We ran SCAN+rVV10 on hexagonal CuNbPt (P-6m2) and found that its formation energy from the elements is -0.55 eV atom⁻¹.
We ran PET-MAD-S 1.6+D3(BJ) (machine-learned potential) on monoclinic ClF2Li (C2/m) and found that its formation energy from the elements is -1.76 eV atom⁻¹.
We ran vdW-DF-cx on NbMo3CN (Imm2) (remark: doubtful: it includes the strain energy of another functional's geometry) and found that its formation energy from the elements is -0.51 eV atom⁻¹.
When cubic InOY3 (Pm-3m) is calculated with optB86b-vdW, the formation energy from the elements is -1.58 eV atom⁻¹.
When monoclinic HgIn2Se2Te2 (P2) is calculated with RPA@r²SCAN, the formation energy from the elements is -0.44 eV atom⁻¹.
When monoclinic Ge2PbSi2 (Cm) is calculated with DFT (r2SCAN), the formation energy from the elements is 0.18 eV atom⁻¹.
When tetragonal ClInO3Sr2 (P4/nmm) is calculated with r²SCAN+D3(BJ), the formation energy from the elements is -2.64 eV atom⁻¹.
When Na3AuTe2 (R-3c) is calculated with WC, the formation energy from the elements is -0.70 eV atom⁻¹.
When tetragonal CdP2 (I4_122) is calculated with optB88-vdW (remark: doubtful: it includes the strain energy of another functional's geometry), the formation energy from the elements is -0.11 eV atom⁻¹.
When BeSnPAs (I212121) is calculated with DFT (PBEsol), the formation energy from the elements is -0.19 eV atom⁻¹.
When triclinic Al2CaSeTe3 (P1) is calculated with hybrid DFT (HSE06), the formation energy from the elements is -1.00 eV atom⁻¹.
We ran DFT (r2SCAN) on Cr6AlGa2C3 (C2/m) (remark: doubtful) and found that its formation energy from the elements is -0.06 eV atom⁻¹.
We ran DFT (r2SCAN) on orthorhombic Al3LiTi2 (Cmmm) and found that its formation energy from the elements is -0.34 eV atom⁻¹.
We ran DFT (PBEsol) on hexagonal Cu2GeLa2Sn (P-6m2) and found that its formation energy from the elements is -0.62 eV atom⁻¹.
When tetragonal SiTiZn2 (P4/mmm) is calculated with SOGGA, the formation energy from the elements is -0.41 eV atom⁻¹.
We ran hybrid DFT (HSE06) on cubic Ca2NbO6Sc (Fm-3m) and found that its formation energy from the elements is -3.12 eV atom⁻¹.
When Rb2NbO3F (I4mm) is calculated with DFT (r2SCAN), the formation energy from the elements is -2.79 eV atom⁻¹.
We ran AM05 on cubic Cu3HfS4 (P-43m) and found that its formation energy from the elements is -0.56 eV atom⁻¹.
When AgRhS2 (P-3m1) is calculated with PET-OMAD-S (machine-learned potential), the formation energy from the elements is -0.31 eV atom⁻¹.
We ran MACE-MPA-0 (machine-learned potential) on monoclinic BiNbO4 (C2/c) and found that its formation energy from the elements is -2.24 eV atom⁻¹.
We ran SCAN+rVV10 on TaTiWMo (P4mm) and found that its formation energy from the elements is -0.06 eV atom⁻¹.
When tetragonal NiRbSe2 (I-4m2) is calculated with DFT (PBEsol), the formation energy from the elements is -0.51 eV atom⁻¹.
We ran DFT (r2SCAN) on hexagonal Ge5Mg (P-62m) and found that its formation energy from the elements is 0.37 eV atom⁻¹.
When tetragonal K2Na2SSe (P4mm) is calculated with hybrid DFT (HSE06), the formation energy from the elements is -1.18 eV atom⁻¹.